Calculated properties

We ran HISS on the (001) surface of Au12Ge [Im-3] (11.5 Å film) (remark: doubtful) and found that its average DOS within approximately ±0.2 eV of the Fermi level is 0.302 states/eV per atom.

When the (111) surface of VPd3 [Pm-3m] (11.1 Å film) is calculated with PET-OMat-S (machine-learned potential), the γ_surf is 1.5 J/m2.

When Ba2YbReO6 [#225] is calculated with HSE, the average DOS within approximately ±0.4 eV of the Fermi level is 0.379 states/eV per atom.

We ran HSE on In4P3As [#25] and found that its computed largest gap near EF is 1.072 eV and its computed E_LUMO − E_HOMO is 1.072 eV.

When substitutional copper on the silver site (next to 12 Ag) in NiAg7 [#225] (1 in every 28 substituted) is calculated with HSE (remark: doubtful: it includes the strain energy of another functional's geometry), the energy of substitution is 0.2 eV.

When a (001) slab of Sc3Rh [#62] (9.0 Å slab) is calculated with HSE, the average DOS within approximately ±0.2 eV of the Fermi level is 0.636 states/eV per atom.

We ran PET-OMat-S (machine-learned potential) on substitutional platinum on the silver site in phi-AgIn2 (1 in every 8 substituted) and found that its energy of substitution is -1.0 eV.

When a neutral Ba vacancy (site 2 of 2) in Ba3Ti2PbO9 [P-3m1] (30-atom cell) is calculated with SOGGA (remark: doubtful: the moment doesn't fit the electron count, so bands are partly filled on this k-mesh), the net spin magnetisation per cell is 1.472 μ_B and the highest spin moment of any atom is 0.133 μ_B.

We ran PET-OMAD-S (machine-learned potential) on substitutional gold on the zinc site (11-fold site) in LaPt4Zn6 [#187] (1 in every 18 substituted) and found that its energy of substitution is 0.6 eV.

We ran r²SCAN on the (100) surface of Mg2V3O8 [C2/m] (4.9 Å film) and found that its computed energy band gap is 0.3 eV.

When substitutional lead on the indium site (site 2 of 3) in In3Al4As5Sb2 [#8] (1 in every 9 substituted) is calculated with SCAN, the computed E_LUMO − E_HOMO is 0.000 eV.

When a (010) slab of Pb3SeTe2 [#59] (12.7 Å slab) is calculated with HSE, the computed energy band gap is 1.5 eV.